First-principles data

C16H14N4NiO6S4 in P-1; r2SCAN+rVV10 shifted to the HSE06 gap; long-wavelength refractive index 1.96; clamped-ion dielectric permittivity ε(∞) 3.85; refractive index at 589 nm 2.13; long-wavelength birefringence 0.657; Δn(589 nm) 0.911; direct absorption edge (α = 1 μm⁻¹) 2.42 eV
PdCa3Ge3 in Cmcm, no. 63; r²SCAN; modulus of rigidity 38.1 GPa; elastic modulus 95.2 GPa; Poisson's ratio 0.25; theoretical density 4.70 g/cm^3; bulk modulus B 63.3 GPa; universal anisotropy factor A_U 0.18